Q: What does DFT-PBEsol give for YCo5 (space group P6/mmm) (-2% strain applied along the [11-20] axis)?
A: The lattice constant c is 3.910 Å, the density is 8.155 g/cm³, the mean distance to the nearest neighbour is 2.448 Å, the shortest distance from Co to its first shell of neighbours is 2.366 Å, the longest distance from Co to its first shell of neighbours is 2.426 Å and the mean transverse strain is 0.707 %.
Measurements on unstrained YCo5 (CaCu5 type, P6/mmm) find a density of 7.58 g/cm³. Measurements on unstrained YCo5 (P6/mmm) find a = 4.945, c = 3.958 Å (degassed, hydrogen removed).

Q: What does r2SCAN+SOC give for Mg4CoCu3 (space group P4/mmm)?
A: The magnetic moment is 0.15 μB/atom.

Q: What does LAK give for LaYAl2O6 (space group Imm2) (at 12 GPa)?
A: The volume is 10.2 Å³/atom.

Task: estimate the DFT-PBEsol result for Ba2FeO5 (space group I4mm) (spins 120° spiral).
Answer: mean distance to the nearest neighbour 1.981 Å